Calculated properties

## 3C-SiC (F-43m), Hf on C's site, charge +2, Hf relaxed off the site, like an interstitial beside a vacancy, no free-carrier scattering, 1e20 defects/cm³
r2SCAN + T-matrix and Boltzmann transport results
remark: this method missed its lab check on dopants that give free carriers; the defect's scattering is probably a little low; may not be converged in the phonon mesh
kL (T = 200 K): 146 W m⁻¹ K⁻¹
kL (T = 400 K): 102 W m⁻¹ K⁻¹
kL (T = 600 K): 80.9 W m⁻¹ K⁻¹